First-principles data

compound & case & theory & remark & result \\
\hline
bare Mo(110) slab & reaction CF3C2H4SH → C3H4F3S* + H* (by C-H scission), 1.12 nm² cell & optB88-vdW//r2SCAN+rVV10 & not checked against measurements & reaction energy before product desorption, relative to the separated reactants, with the surface annealed -1.96 eV \\
elementary step CCHC(C)O* + * → CCHCO* + C* on Ru(10-15) & - & optB88-vdW//rev-vdW-DF2 & not checked against measurements & reaction energy at infinite separation of the adsorbed species 0.19 eV \\